[a mean-field microkinetic model on rev-vdW-DF2 (worse than guessing on published processes)] thermally activated ALD of Ir on the (111) face of iridium by dosing bis(ethene)(cyclopentadienyl)iridium, then HI and finally H₂ in each cycle, doses: 10 Pa for 2 s then 100 Pa for 10 s then 100 Pa for 10 s, with 5 s purges (remark: this model missed its lab check; the model has no sink for the precursor's carbon, so any that stays limits growth; by-products leave only because the model's crowding weakens their binding; self-limited growth, with solid C favoured): net Ir growth per cycle (400 °C) = 1.5 atoms/nm²
[a mean-field microkinetic model on rev-vdW-DF2 (worse than guessing on published processes)] IrSi thermal ALD (Ir(CH₂CHCH₂)(CO)₃ → Si₃H₈ pulse sequence) on IrSi(011) (Si-terminated, b < a < c), doses: 10 Pa for 2 s then 100 Pa for 10 s, with 5 s purges (remark: this model missed its lab check; growth from the precursor alone may be false; the model has no sink for the precursor's carbon, so any that stays limits growth; no growth of IrSi, with solid SiC favoured; that may be false, as this functional puts deposition too far uphill): net Ir growth per cycle (100 °C) = 0.00 atoms/nm², net Si growth per cycle (100 °C) = 0.00 atoms/nm²